Calculated properties

r²SCAN run on monoclinic PbIn2HgCl4 (#12) finished: unit-cell parameter a = 13.18 Å, unit-cell edge length b = 4.377 Å, cell length c = 9.025 Å, volumetric mass density = 5.391 g/cm^3, mean nearest-neighbour (NN) spacing = 2.967 Å, interaxial angle β in the conventional cell = 112.8 °
PBEsol run on MgLa2GeO6 (R-3), Eu substituting for La, 1 in 6 finished: unit-cell parameter a = 5.500 Å, cell length c = 13.22 Å, average distance from the impurity site to the 3 nearest atoms = 2.341 Å, volume change per atom = -0.678 %